Computed values

With r²SCAN+rVV10, we obtain for wurtzite Al0.67Sc0.33N with Hf on 4.17% of the cation sites and C on 4.17% of the anion sites (stress-free, one quasi-random Al30Sc16Hf2C2N46 cell) an average Bader charge per N atom of -2.25 e.
Calculations on Si on La's site next to a vacancy of O in hexagonal La2O3 in P-3m1 (charge +3, at a 4-fold site of O, 6-fold site of O and a 4-fold site of O, C1 symmetry, local vibrational mode: the highest of 4) with r²SCAN (remark: its lab check passed, but had no case like this) yield a Δω_harm (²⁸Si→³⁰Si at defect Si) of -13.3 cm^-1.
With HSE06-D3(BJ)//r²SCAN+rVV10 with a ωB97M-V cluster correction, we obtain for the etch step (*Ge)(*GeH)2Ge(OH) + H2O(g) + H2O(g) → (*Ge)(*GeH)Ge(OH)2 + *GeH2 + H2O(g) (H2O breaking the Ge-Ge chain bond, with a second H2O as the proton's relay) on Ge(110) with a single hydrogen atom chemisorbed on each first-layer germanium atom (cell area 1.36 nm²) (remark: r2SCAN+rVV10 missed its lab check on barriers; a lower path may exist) a forward barrier from the adsorbed state of 2.58 eV, a ΔE‡ measured from the separated reactants of 1.79 eV and an E(TS) − E(adsorbed products) of 1.19 eV.
With rev-vdW-DF2, we obtain for an ordered monolayer of the alcohol C12H26O (R-OH → RO* + ½ H2, R = dodecyl) on bare (110)-oriented RuAl surface (Γ = 3.19 molecules nm⁻², 2/cell) (remark: r2SCAN+rVV10's magnetism here may be an artefact) a number of gauche torsions along the tails, Ng of 0 per cell, an average number of molecule–surface bonds of 3 per molecule, an average O(molecule)–Al(surface) bond distance of 1.98 Å and an average O(molecule)–Ru(surface) bond distance of 2.44 Å.
Calculations on a Si atom (bonded to 1 O at 1.65 Å and 3 Si at 2.33 to 2.37 Å; bonded to the added O; 1.9 Å into the Si from the Si/SiO2 interface at the channel's upper face) at interstitial O (charge 0; 0.8 Å into the Si from the Si/SiO2 interface at the channel's upper face) in a stack of HfO2 on Si(001) with an interfacial SiO2 layer with r²SCAN ΔSCF on HSE06 geometries (remark: atoms' shifts narrowly missed their lab check; one small model of the interface; the frozen core made Si's shifts 12% too large in test molecules) yield a Si 2p core-level shift relative to the mean binding energy inside defect-free Si of 0.69 eV.
Calculations on interstitial F in a stack with an a-Al2O3 dielectric and Ru(0001) top and bottom electrodes (8.2 Å from the electrode's outer plane at interface 1, in the amorphous Al2O3, 10.5×10¹³ per cm²) with r²SCAN (remark: one site in one model) yield a defect charge state with EF aligned to the electrode Fermi level of -1 e, a Bader charge transfer from defect to electrode, in electrons gained by the electrode of -0.31, a Bader charge on F of -0.93 e and a shortest bond length of the F atom, to Al of 1.790 Å.
Calculations on the transfer of one fluorine atom from RhF4* to the surface, leaving RhF3*, on C-modified RhAl(110) (Al/Rh-terminated, 7.9 preadsorbed C/nm²) (supercell area of 1.01 nm²) with RPBE//rev-vdW-DF2 (remark: the surface itself rearranges; the layer rearranges into a lower form than its reference; the layer has a lower arrangement that the search missed; counts from the reactant's rearranged layer; may include a further rebuilding of the surface; the layer is metastable; no saddle was found on the path; further bonds break past the saddle) yield an energy barrier of the proposed pathway from the adsorbed reactant of 0.00 eV.
Calculations on the gas-phase ligand exchange AlH(CH3)2 + SiCl(CH3)3 → AlH(CH3)Cl + Si(CH3)4 with PW6B95-D3(BJ)//ωB97X-D3(BJ) (remark: not checked against measurements) yield an enthalpy of activation at 298 K (singlet pathway, from separated reactants) of 72.8 kJ mol⁻¹.
Calculations on the MoBr3I···AlBrI2 product complex formed by gas-phase ligand exchange between MoBr4 and AlI3 (spin triplet) with ωB97X-D3(BJ) yield a r(Al–Br) for the bond made in the reaction of 2.34 Å and a Mayer bond order of the new Al–Br bond made by the reaction of 0.79.
With r²SCAN with HSE06 band edges, we obtain for the point defect Co_Y in rhombohedral YOF (remark: the carriers may be the host's own; a charge may not be stable; a further charge may be stable; this method missed its lab check) a lowest stable defect charge state of -3 e.
With ωB97M-V/SMD//B3LYP-D4 with no outer waters, we obtain for aqueous [Ag(C3H2O4)2]³⁻ (linear, singlet, ligand bound by 2 carboxyl O; ligand, in any protonation state: malonate) an Ag charge in Knizia's intrinsic atomic orbital scheme of 0.66 e and a mean intrinsic atomic orbital charge per malonate ligand of -1.83 e.
With r²SCAN, we obtain for interstitial O in amorphous In-Zn oxide (In:Zn = 2:1) (at a site where it rests at charge 0 as a peroxide ion, with O bonded to In at 2.21 Å, In at 2.27 Å, In at 2.27 Å, and O bonded to In at 2.09 Å, In at 2.36 Å, In at 2.64 Å, Fermi level at the conduction band minimum, against ½O2) (remark: a learned potential made the glass; not checked against measurements, and a related check on crystals missed; a single hole may be bound too weakly; one site in one model; includes a lasting rearrangement of the glass) a charged-state formation energy (q = -1) of 0.04 eV.
With r²SCAN on HSE06 geometries, we obtain for the H_i–F_O pair in hexagonal GeO2 (charge +1, spin 1/2, about C1 symmetry, nucleus: O with 2 Ge at 1.77 to 1.78 Å, 2.42 Å from the atom with the most spin) (remark: this charge is never the stable one) a Voronoi spin population of the atom of 0.114 electrons.
Calculations on solid Eu(C2H12B2N)3(thf) (C2H12B2N has SMILES [BH3-][N+]([BH3-])(C)C) (molecular crystal, space group Pca21, 8 formula units per primitive cell, an ordered model of a disordered crystal) with r²SCAN-D4//rev-vdW-DF2 (remark: the same calculation in rev-vdW-DF2 missed its lab check on differences between like compounds) yield an electronic energy change on sublimation (no vibrational terms) of 115.8 kJ mol⁻¹, a ΔH_subl at 298 K (est., static energy less 2RT) of 110.9 kJ mol⁻¹ and a D4 dispersion contribution to the static sublimation energy of 78.8 kJ mol⁻¹.
With rev-vdW-DF2, we obtain for the band of the Si-O stretch of OH bonded to Si (mixed with the bend of OH bonded to Si; motion of the slab's own bonds; 5 modes per cell) at the reacting site before the step O-H* + Hf(NEt2)4 → O-Hf(NEt2)3* + HNEt2 on α-cristobalite SiO2(101) with 4.9 single silanols per nm² (1.6 nm² cell) a d_avg of the bonds involved in the stretching mode of 1.644 Å.
With PBEsol, we obtain for Si diffusion along the Σ5(210)[001] symmetric tilt GB in bcc Mo (remark: the same calculation in r2SCAN missed its lab check; may depend on the cell's width) a sum of migration energy along [1-20] and any defect formation energy of 3.81 eV, a change in diffusion activation energy from bulk to boundary (direction of lowest activation energy) of -1.28 eV and an Ea,gb(min) − Ea,bulk + ΔE_seg of -2.55 eV.